- appearance of Cr⁺ from gas-phase CrCl under electron impact (co-products: Cl + 2 e⁻): ωB97M-V//ωB97X-D3(BJ) (remark: not checked against measurements) thermochemical threshold at 0 K 10.69 eV
- monoclinic ZrO2 in P21/c, C on O's site, on the 4e site with 3 Zr + 1 O neighbours at a mean 2.21 Å: DD-RSH-CAM (−/2−) double acceptor level above the valence band 4.04 eV, (−/2−) double acceptor level below the conduction band 2.25 eV
- β-gallium oxide in C2/m, Os_Ga, global-minimum configuration found for each charge state: DFT (r2SCAN) (remark: the supercell may bias an open shell's anisotropy; not checked against measurements) dE_f/dε_∥ ((001) biaxial strain, tension positive, charge state +2, EF = E_VBM) -46 meV/%, dE^f/dε under [100] uniaxial tension, charge state +2, EF = EV 14 meV/%
- vacant O site near the boundary between non-crystalline Al2O3 and non-crystalline InGaZnO4, 3.2 Å from interface 1 in a-Al2O3, coordinated by 4 Al: DFT (r2SCAN) (remark: one site in one model; one charge is only metastable; the defect moves or rebonds away from this site; a lower structure may be missing; the same calculation in HSE06 missed its lab check) (+2/0) charge transition level above the VBM of amorphous InGaZnO4 2.88 eV
- amorphous In-Ga oxide (In:Ga = 1:5), Ga atom (neighbours O at 1.89, 1.90, 1.96, 1.97 and 2.05 Å; nearest metal Ga at 2.89 Å), defect-free, quenched sample 1: HSE06 ΔSCF on r2SCAN geometries (remark: not checked against measurements; a learned potential made the glass) core-electron binding energy shift ΔCEBE of Ga 2p from the Ga mean in the defect-free film -0.03 eV
- one cobalt atom on an unsupported 1H-phase MoTe2 monolayer with one tellurium vacancy on the upper side: r2SCAN+rVV10 (remark: not checked against measurements; assumes that the spin changes freely) crossing barrier from the upper face to the lower face, with the landed adatom as initial state 2.49 eV, bottom-to-top penetration barrier (Eb) from the as-landed adsorbed state 0.07 eV
- Al(CH3) + H → Al + CH4 (all species adsorbed on Mo(110)): rev-vdW-DF2 (remark: this method puts whole depositions too far uphill) reaction energy with each species adsorbed separately 0.69 eV
- Rh (rhodium) in Fm-3m, Zn_Rh: DFT (r2SCAN) defect relaxation volume (216-site supercell) -0.3 Å³, d_min(defect–Rh) 2.69 Å, QTAIM charge of the Zn defect atom 0.52 e